pristine Mo(110) against hydroxylated m-ZrO₂(-111) carrying 4.5 μ-OH per nm², initial uptake of MoCl5 after the inhibitor pyridine (100 Pa; a layer with a one-molecule gap in each cell wherever it stays), P_prec = 10 Pa by transition-state theory on optB88-vdW//r²SCAN+rVV10 (no better than guessing on published processes) (remark: r2SCAN+rVV10 missed its lab check on sticking probabilities; first steps on ideal surfaces, not a film's selectivity; this approach missed its lab check on selectivity; uptake on Mo(110) may be too high; uptake on ZrO2 may be too high) -> log10 of the uptake rate on Mo(110) over that on ZrO2 (250 °C) 0.0, log10 of the uptake rate on Mo(110) over that on ZrO2 (400 °C) -0.1